DD-r2SCAN + one-dimensional multiphonon theory with HSE06 coupling gives vanadium (V, which isn't a vacancy) on Zn's site in wurtzite ZnO (P63mc) (net spin 1 μB at charge +2 and 2 μB at charge +1) (remark: from an extrapolated curve; other routes probably dominate; such values missed their lab check badly, and real capture can be far faster) an electron-capture cross section of the +2 charge state at 300 K, direct multiphonon process of 1e-16 cm².

PBEsol on HSE06 geometries gives the H–Y complex (Hᵢ–Y_Zr) in monoclinic O₂Zr (No. 14) (charge +1, spin 1/2, about C1 symmetry, nucleus: O with 3 Zr at 2.06 to 2.14 Å, 4.96 Å from the atom with the most spin) (remark: a lower, rearranged state exists) an isotropic ¹⁷O HFCC of -2.90 MHz, an anisotropic ¹⁷O hyperfine coupling constant b (A∥ = a + 2b) of -6.89 MHz, a ¹⁷O CQ of 0.90 MHz and a net spin within the atom's Voronoi cell of 0.044 electrons.

DFT-r2SCAN gives migration of the Nb vacancy in NbSi₂ (No. 180) (matrix self-diffusion) (remark: not checked against measurements; an upper bound; activation energies built on it missed their lab check) a migration energy along [001] of 4.72 eV and an upper limit on the migration energy for diffusion in all three dimensions of 5.02 eV.

rev-vdW-DF2 predicts that the reaction Ni(Me-amd)* → Ni* + Me-amd* on Si-terminated NiSi2(111) precovered with 5.2 CH3 per nm² (1.15 nm² cell, Me-amd: N,N'-dimethylacetamidinate) (remark: the barrier may be too high, as the path starts above the reactants' lowest state; the saddle has no imaginary mode on a rigid slab) has a Ni–N distance in the transition state, breaking bond of 2.38 Å, a q_ads(TS), net Bader charge of -1.03 e and an E_ZPE(TS) − E_ZPE(IS) of -0.05 eV.

harmonic transition-state theory on RPBE//rev-vdW-DF2 gives the elementary step CO_ads → C_ads + O_ads at the Al-terminated NiAl(100) surface a log10 k_fwd (s⁻¹) at 200 °C of 8.1, a log10 k_fwd (s⁻¹) at 300 °C of 9.0, a log10 k_fwd (s⁻¹) at 400 °C of 9.6, a log10 of the reverse rate coefficient in s⁻¹ per surface site at 300 °C, for unit coverages of the reacting species of -6.6 and a log10 of the fraction of gas-phase collisions with the surface that lead to reaction at 300 °C of 0.0.

ωB97X-D3(BJ) gives the transition state of the gas-phase ligand exchange SiHCl2CH3 + Al(CH3)3 → SiCl2(CH3)2 + AlH(CH3)2 (singlet path) a d(Al–H) of the forming bond of 1.68 Å and a forming-bond Al-H Mayer BO of 0.41.

r2SCAN+rVV10 gives the etch step HF(g) → F (on 3 Ta) + H (on 3 Ta) (HF breaking its H-F bond) on θ-TaN(0001) with Ta termination, bare (surface area of 0.89 nm² per cell) (remark: not checked against measurements; no saddle was found; the surface is metastable, as it has a lower form) a transition-state energy relative to the initial state of the path of 0.00 eV.

DFT-r2SCAN gives interstitial O in HfZrO4 (Pc) (net spin 1 μB at charge -1 and 0 μB at charge -2) (remark: one charge is never the lowest (negative U); such energies were too low in their lab check) a vertical emission energy for radiative electron capture at charge state -1 of 1.79 eV.